DFT results

Within PBEsol on r2SCAN geometries, one impact of a neutral 25 eV Ar atom on initially bare Si(100), with buckled dimers (p(2×2)), after adding 16.9 F per nm² (incident along the normal, aimed at a point 0.1 Å from the highest Si atom, on a line that passes 1.43 Å from F 0.7 Å above the top and 1.53 Å from F 0.7 Å above the top, slab at 0 K) (remark: not checked against measurements; one trajectory, not a mean) is found to have a total-energy difference, final state (relaxed slab, departed species at rest) minus initial state (undisturbed slab, free projectile) of 4.05 eV.